Simulation summary

## LaIrC [P42/mmc]
DFT (r2SCAN) results
La 5d partial density of states at the Fermi level per eV per La atom: 0.30
La 4f partial density of states at the Fermi level per eV per La atom: 0.043
Ir 5d partial density of states at the Fermi level per eV per Ir atom: 0.42
C 2p partial density of states at the Fermi level per eV per C atom: 0.20

## monoclinic CdMn2Cl6 [#12]
r2SCAN+U+rVV10 results
magnetic moment per atom: 0.00 μ_B/atom